Simulation summary

PBEsol on HSE06 geometries gives the H–vacancy complex (H<sub>i</sub>–V<sub>Ga</sub>) in GaN (charge -1, spin 1/2, about C1 symmetry, nucleus: N with 4 Ga at 1.95 to 1.96 Å, 2.98 Å from the atom with the most spin, the higher in isotropic coupling's size of 2 such) a ¹⁴N isotropic hyperfine coupling constant of 3.44 MHz, a ¹⁴N dipolar HFCC A<sub>dip</sub> (A∥ = A<sub>iso</sub> + 2A_dip) of 2.39 MHz, a ¹⁴N quadrupole coupling constant e²qQ/h of 0.08 MHz and a net spin within the atom's Voronoi cell of 0.045 electrons.
PBEsol on HSE06 geometries predicts that P on Si's site next to a vacancy of N in β-Si3N4 (P63/m) (charge +1, spin 1/2, on the N site with 3 Si at a mean 1.74 Å, about C1 symmetry, nucleus: N with 1 P at 1.68 Å and 2 Si at 1.76 to 1.77 Å, 1.68 Å from the atom with the most spin) (remark: this charge is never the stable one) has a ¹⁴N isotropic hyperfine coupling constant of 10.1 MHz, a ¹⁴N dipolar HFCC A<sub>dip</sub> (A∥ = A<sub>iso</sub> + 2A_dip) of 4.21 MHz, a ¹⁴N quadrupole coupling constant e²qQ/h of -2.58 MHz and a net spin within the atom's Voronoi cell of 0.077 electrons.
DD-PBE0 on HSE06 geometries gives Ge on N's site in wurtzite AlN (P63mc) (charge +1, spin 1, about Cs symmetry, nucleus: N with 4 Al at 1.87 to 1.91 Å, 3.14 Å from the atom with the most spin, mean of 2 alike) a ¹⁴N isotropic hyperfine coupling constant of 6.53 MHz, a ¹⁴N dipolar HFCC A<sub>dip</sub> (A∥ = A<sub>iso</sub> + 2A_dip) of 2.07 MHz, a ¹⁴N quadrupole coupling constant e²qQ/h of 0.30 MHz and a net spin within the atom's Voronoi cell of 0.077 electrons.